Calculated properties

HSE06 on r²SCAN geometries predicts that a Zn atom (bonded to 5 O; 3.92 Å from the defect) at an O vacancy (charge 0; the missing O was bonded to 1 Ga and 2 Zn; nearest metals Ga at 1.6 Å, Zn at 1.7 Å, Zn at 1.8 Å, In at 3.0 Å and Ga at 3.4 Å) in a-In–Ga–Zn–O with cation ratio In:Ga:Zn = 5:1:3 (remark: such values missed their lab check; a learned potential made the glass) has a ⁶⁷Zn C_Q of 18.7 MHz. r2SCAN predicts that a Zn atom (bonded to 4 O; 3.67 Å from the defect) at interstitial H (charge -1; as H on metal; nearest metals In at 1.9 Å, In at 2.0 Å, In at 2.2 Å, Zn at 2.9 Å and In at 3.5 Å) in a-In–Ga–Zn–O with cation ratio In:Ga:Zn = 5:1:6 (remark: such values missed their lab check; a learned potential made the glass; usually not the lowest form at this charge; includes a lasting rearrangement of the glass) has a ⁶⁷Zn C_Q of 14.8 MHz and a η_Q of 0.89. r2SCAN gives a Zn atom (bonded to 4 O; to 5 O without the defect; 3.99 Å from the defect) at an O vacancy (charge +2; the missing O was bonded to 4 Zn; nearest metals Zn at 1.9 Å, Zn at 2.4 Å, Zn at 2.7 Å, Zn at 2.8 Å and Ga at 3.1 Å) in amorphous oxide of Ga and Zn in the atomic ratio 1:5 (remark: such values missed their lab check; a learned potential made the glass; includes a lasting rearrangement of the glass; the sign means little, as η is near 1) a ⁶⁷Zn C_Q of 20.4 MHz and a η_Q of 0.92. HSE06 on r²SCAN geometries predicts that a Zn atom (bonded to 4 O; 3.39 Å from the defect) at interstitial H (charge +1; as a hydroxyl; nearest metals Ga at 2.3 Å, Zn at 2.6 Å, In at 2.6 Å, Zn at 3.1 Å and Zn at 3.4 Å) in amorphous InGaZnO4 of low density (5.24 g/cm³) (remark: such values missed their lab check; a learned potential made the glass) has a ⁶⁷Zn C_Q of 26.0 MHz. LAK on r²SCAN geometries gives a Zn atom (bonded to 4 O at 1.98 to 2.05 Å) in amorphous In-Ga-Zn oxide (In:Ga:Zn = 1:1:4) (defect-free, quenched sample 4) (remark: such values missed their lab check; a learned potential made the glass) a ⁶⁷Zn C_Q of 19.7 MHz. LAK on r²SCAN geometries predicts that a Zn atom (bonded to 4 O at 1.91 to 2.10 Å) in a-In–Ga–Zn–O with cation ratio In:Ga:Zn = 1:2:1 (defect-free, melt-quenched sample 4) (remark: such values missed their lab check; a learned potential made the glass) has a ⁶⁷Zn C_Q of -26.6 MHz. r2SCAN gives a Zn atom (bonded to 4 O; 1.84 Å from the defect) at an O vacancy (charge 0; the missing O was bonded to 2 In and 1 Zn; nearest metals In at 1.7 Å, Zn at 1.8 Å, In at 1.9 Å, In at 3.3 Å and Zn at 3.3 Å) in a-In–Ga–Zn–O with cation ratio In:Ga:Zn = 3:1:1 (remark: such values missed their lab check; a learned potential made the glass; it may ionize in a larger cell; includes a lasting rearrangement of the glass) a ⁶⁷Zn C_Q of 24.1 MHz and a η_Q of 0.50. LAK on r²SCAN geometries predicts that a Zn atom (bonded to 4 O; 3.71 Å from the defect) at an O vacancy holding one H (charge +1; as H on metal; the missing O was bonded to 2 Ga and 1 Zn; nearest metals Zn at 1.9 Å, Ga at 2.1 Å, Ga at 2.2 Å, Ga at 3.2 Å and Zn at 3.2 Å) in amorphous oxide of Ga and Zn in the atomic ratio 1:1 (remark: such values missed their lab check; a learned potential made the glass) has a ⁶⁷Zn C_Q of 21.6 MHz. LAK on r²SCAN geometries gives a Zn atom (bonded to 6 O at 2.05 to 2.33 Å) in a-In–Ga–Zn–O with cation ratio In:Ga:Zn = 4:1:1 (defect-free, melt-quenched sample 1) (remark: such values missed their lab check; a learned potential made the glass) a ⁶⁷Zn C_Q of 10.7 MHz. LAK on r²SCAN geometries predicts that a Zn atom (bonded to 5 O; to 4 O without the defect; 2.76 Å from the defect) at an O vacancy (charge +2; the missing O was bonded to 3 In and 1 Zn; nearest metals In at 2.4 Å, In at 2.5 Å, In at 2.6 Å, Zn at 2.8 Å and In at 3.5 Å) in a-In–Ga–Zn–O with cation ratio In:Ga:Zn = 3:1:2 (remark: such values missed their lab check; a learned potential made the glass) has a ⁶⁷Zn C_Q of -21.9 MHz. r2SCAN predicts that a Zn atom (bonded to 4 O; to 5 O without the defect; 3.85 Å from the defect) at an O vacancy (charge 0; the missing O was bonded to 2 Ga and 1 Zn; nearest metals Ga at 1.6 Å, Ga at 1.6 Å, Zn at 2.9 Å, Zn at 3.4 Å and Zn at 3.4 Å) in amorphous Ga-Zn oxide (Ga:Zn = 1:2) (remark: such values missed their lab check; a learned potential made the glass; includes a lasting rearrangement of the glass) has a ⁶⁷Zn C_Q of -24.4 MHz and a η_Q of 0.87. HSE06 on r²SCAN geometries gives a Zn atom (bonded to 5 O; 3.71 Å from the defect) at an O vacancy holding one H (charge +1; as H on metal; the missing O was bonded to 2 Ga and 1 Zn; nearest metals Ga at 1.8 Å, Zn at 2.2 Å, Ga at 2.8 Å, Ga at 3.1 Å and Ga at 3.3 Å) in amorphous oxide of Ga and Zn in the atomic ratio 2:1 (remark: such values missed their lab check; a learned potential made the glass) a ⁶⁷Zn C_Q of 22.3 MHz. HSE06 on r²SCAN geometries predicts that a Zn atom (bonded to 5 O; 2.71 Å from the defect) at interstitial H (charge -1; as H on metal; nearest metals Zn at 1.6 Å, Ga at 2.2 Å, Zn at 2.7 Å, Ga at 2.9 Å and In at 3.0 Å) in a-In–Ga–Zn–O with cation ratio In:Ga:Zn = 1:3:2 (remark: such values missed their lab check; a learned potential made the glass; usually not the lowest form at this charge) has a ⁶⁷Zn C_Q of 22.8 MHz. HSE06 on r²SCAN geometries gives a Zn atom (bonded to 4 O; 3.99 Å from the defect) at interstitial H (charge -1; as a hydroxyl; nearest metals Ga at 2.4 Å, In at 2.8 Å, In at 2.9 Å, In at 3.1 Å and Ga at 3.1 Å) in a-In–Ga–Zn–O with cation ratio In:Ga:Zn = 3:2:1 (remark: such values missed their lab check; a learned potential made the glass; metals trap two of the electrons, and in HSE06 such forms are almost never as stable as charge +1; includes a lasting rearrangement of the glass) a ⁶⁷Zn C_Q of 26.1 MHz. r2SCAN gives a Zn atom (bonded to 4 O; 3.99 Å from the defect) at an O vacancy holding one H (charge +1; as H on metal; the missing O was bonded to 1 In and 3 Zn; nearest metals Zn at 1.7 Å, In at 2.1 Å, Zn at 2.2 Å, Zn at 2.5 Å and Zn at 3.1 Å) in amorphous oxide of In and Zn in the atomic ratio 1:3 (remark: such values missed their lab check; a learned potential made the glass) a ⁶⁷Zn C_Q of 27.5 MHz and a η_Q of 0.58. LAK on r²SCAN geometries gives a Zn atom (bonded to 5 O; to 4 O without the defect; 3.43 Å from the defect) at an O vacancy holding one H (charge -1; as H on metal; the missing O was bonded to 2 Ga and 2 Zn; nearest metals Ga at 1.3 Å, Zn at 1.8 Å, Zn at 2.0 Å, Zn at 3.1 Å and Ga at 3.6 Å) in a-In–Ga–Zn–O with cation ratio In:Ga:Zn = 1:3:6 (remark: such values missed their lab check; a learned potential made the glass; metals trap two of the electrons, and in HSE06 such forms are almost never as stable as charge +1; includes a lasting rearrangement of the glass) a ⁶⁷Zn C_Q of 18.0 MHz. HSE06 on r²SCAN geometries predicts that a Zn atom (bonded to 4 O at 1.92 to 1.97 Å) in a-In–Ga–Zn–O with cation ratio In:Ga:Zn = 1:1:2 (defect-free, melt-quenched sample 5) (remark: such values missed their lab check; a learned potential made the glass) has a ⁶⁷Zn C_Q of 24.8 MHz. LAK on r²SCAN geometries gives a Zn atom (bonded to 5 O; to 4 O without the defect; 3.62 Å from the defect) at an O vacancy holding one H (charge +1; as H on metal; the missing O was bonded to 4 Zn; nearest metals Zn at 2.0 Å, Zn at 2.1 Å, Zn at 2.2 Å, Zn at 2.6 Å and Zn at 3.6 Å) in amorphous oxide of In and Zn in the atomic ratio 1:5 (remark: such values missed their lab check; a learned potential made the glass; includes a lasting rearrangement of the glass) a ⁶⁷Zn C_Q of -14.7 MHz. r2SCAN gives a Zn atom (bonded to 4 O; 3.07 Å from the defect) at interstitial H (charge -1; as H on metal; nearest metals Zn at 1.6 Å, In at 1.9 Å, In at 2.9 Å, Zn at 3.1 Å and In at 3.5 Å) in amorphous oxide of In and Zn in the atomic ratio 5:1 (remark: such values missed their lab check; a learned potential made the glass; usually not the lowest form at this charge) a ⁶⁷Zn C_Q of 18.2 MHz and a η_Q of 0.47. LAK on r²SCAN geometries gives a Zn atom (bonded to 3 O and 1 H; to 4 O without the defect; 1.69 Å from the defect) at an O vacancy holding one H (charge -1; as H on metal; the missing O was bonded to 1 In and 3 Zn; nearest metals In at 1.9 Å, Zn at 1.9 Å, Zn at 2.3 Å, Zn at 2.4 Å and Zn at 3.6 Å) in amorphous oxide of In and Zn in the atomic ratio 1:2 (remark: such values missed their lab check; a learned potential made the glass; it may ionize in a larger cell; metals trap two of the electrons, and in HSE06 such forms are almost never as stable as charge +1) a ⁶⁷Zn C_Q of 11.3 MHz. LAK on r²SCAN geometries predicts that a Zn atom (bonded to 4 O at 1.93 to 1.99 Å) in a-In–Ga–Zn–O with cation ratio In:Ga:Zn = 4:2:3 (defect-free, melt-quenched sample 4) (remark: such values missed their lab check; a learned potential made the glass) has a ⁶⁷Zn C_Q of 20.2 MHz. r2SCAN predicts that a Zn atom (bonded to 4 O; 3.66 Å from the defect) at interstitial H (charge +1; as a hydroxyl; nearest metals Zn at 2.2 Å, In at 2.5 Å, In at 2.6 Å, In at 2.7 Å and In at 2.9 Å) in a-In–Ga–Zn–O with cation ratio In:Ga:Zn = 10:1:1 (remark: such values missed their lab check; a learned potential made the glass) has a ⁶⁷Zn C_Q of -21.5 MHz and a η_Q of 0.58.